Calculated properties

According to linear response in r2SCAN, MgZr$_{3}$ (#221) has an electron-phonon coupling λ in r2SCAN of 0.56.

At the r2SCAN level, Tc$_{2}$CuIn$_{8}$ (#123) shows a density of 7.81 g/cm³, an energy above competing phases of 30 meV/atom, a cohesive energy of 3.30 eV/atom and a states at Fermi level of 0.49 per eV per atom.

At the HSEsol level, NaCuSnGeTe$_{3}$ (#186) shows a magnetic moment of 0.00 μB per atom.

According to r2SCAN, a (0001) slab of LiTi$_{3}$S$_{4}$ (#164) has a surface energy of 0.72 J/m².